First-principles data

interstitial F in amorphous InGaZnO4, charge -1, as a fluoride ion, with F bonded to Zn at 2.07 Å, Zn at 2.10 Å, Zn at 2.11 Å
functional: r2SCAN meta-GGA
remark: a learned potential made the glass
highest harmonic vibrational frequency of the defect atoms (host fixed): 328 cm^-1
AIM charge q(F) of that atom: -0.80 e